{"compound": "SiGe5N8", "space_group": "No. 6", "system": "neutral missing N atom (v(N)) (site 3 of 8), 28 atoms/cell", "method": "PBEsol", "computed largest energy gap near the Fermi level [eV]": 0.587, "computed energy separation between the highest filled and lowest empty states [eV]": 0.000}
{"compound": "(11-20) CoNiAs2 surface", "space_group": "No. 164", "system": "film thickness 3.6 Å", "method": "PBEsol", "remark": "doubtful: it includes the strain energy of another functional's geometry", "surface formation energy [J/m²]": 0.82}
{"compound": "(110) beta-gallium nitride surface", "system": "film thickness 9.5 Å", "method": "HSE06@PBE", "computed energy gap [eV]": 2.83, "observed": "bulk GaN (zincblende, F-43m): band gap = 3.3 eV (0 K, direct)"}
{"compound": "Nb2MoN3", "space_group": "No. 63", "system": "neutral C interstitial (C(i)), 36 atoms/cell", "method": "LDA", "electronic density of states near the Fermi level (within about 0.4 eV) [states/eV per atom]": 0.312}
{"compound": "MoRu", "space_group": "No. 187", "method": "LDA", "remark": "doubtful: it includes the strain energy of another functional's geometry", "formation energy per atom [eV/atom]": 0.10}
{"compound": "HfWO4", "space_group": "No. 123", "system": "neutral antisite W on the Hf sublattice (W(Hf)), 24 atoms/cell", "method": "PBEsol", "electronic density of states near the Fermi level (within about 0.4 eV) [states/eV per atom]": 0.790}
{"compound": "WMoN2", "space_group": "No. 156", "system": "C replacing N (C(N)) (site 4 of 4), 1 out of 16", "method": "PBEsol", "electronic density of states near the Fermi level (within about 0.4 eV) [states/eV per atom]": 0.428}
{"compound": "(100) Pt3In5Ga surface", "space_group": "No. 119", "system": "film thickness 9.1 Å", "method": "PET-OMat-S (machine-learned potential)", "surface formation energy [J/m²]": 0.69}
{"compound": "SiSn", "space_group": "R-3m", "system": "(0001) surface, 20.6 Å film, hydrogen-capped", "method": "HSE06@PBE", "ionisation energy [eV]": 4.77}
{"compound": "(110) AgCuIn6 surface", "space_group": "No. 12", "system": "film thickness 3.9 Å", "method": "PBEsol", "electronic density of states near the Fermi level (within about 0.2 eV) [states/eV per atom]": 0.464}
{"compound": "HfGeSiN4", "space_group": "No. 9", "method": "PBEsol", "ρ_calc [g/cm3]": 6.985, "average nearest-neighbour interatomic distance [Å]": 1.796, "a-axis length [Å]": 7.079, "cell parameter along the b axis [Å]": 10.14, "c-axis length [Å]": 5.651, "angle between the a and c axes of the conventional cell [deg]": 128.2}
{"compound": "(001) gallium niobate surface", "space_group": "No. 12", "system": "film thickness 12.6 Å", "method": "HSE06@PBE", "E_vac − E_CBM [eV]": 2.75}